Calculated properties

orthorhombic Ba1 O8 Sr5 Zr1 in Immm, orthorhombic; SevenNet-l3i5 (machine-learned potential); shear modulus (Hill average): 49.50 GPa; Young's modulus (Hill average): 124.2 GPa; highest zone-centre vibration of the computed cell: 534.8 cm⁻¹; energy of mixing from Sr6ZrO8 and Ba6ZrO8 in the Fm-3m structure: 16.57 meV/atom; Poisson's ratio (Hill average): 0.254; longitudinal speed of sound in a polycrystal: 5.619 km/s
monoclinic Al1 Ga2 In1 P3 Sb1 in Pm, monoclinic; PET-OMAD-S (machine-learned potential); shear modulus (Hill average): 32.50 GPa; Young's modulus (Hill average): 83.72 GPa; highest zone-centre vibration of the computed cell: 420.9 cm⁻¹; energy of mixing from InAl3P3Sb and InGa3P3Sb in the R3m structure: 6.076 meV/atom; Poisson's ratio (Hill average): 0.288; Vickers hardness (empirical estimate): 4.907 GPa
monoclinic Al10 As5 P3 Sb2 in Pm, monoclinic; PET-OMat-S (machine-learned potential); shear modulus (Hill average): 35.93 GPa; Young's modulus (Hill average): 92.07 GPa; highest zone-centre vibration of the computed cell: 323.7 cm⁻¹; energy of mixing from Al5As4Sb and Al5P4Sb in the R-3m structure: 7.501 meV/atom; Poisson's ratio (Hill average): 0.281; longitudinal speed of sound in a polycrystal: 5.247 km/s
monoclinic Ag3 Au7 in C2/m, monoclinic; PET-MAD-S 1.6 (machine-learned potential); shear modulus (Hill average): 24.56 GPa; Young's modulus (Hill average): 68.72 GPa; Poisson's ratio (Hill average): 0.399; longitudinal speed of sound in a polycrystal: 3.022 km/s; transverse speed of sound in a polycrystal: 1.240 km/s; elastic Debye temperature: 160.3 K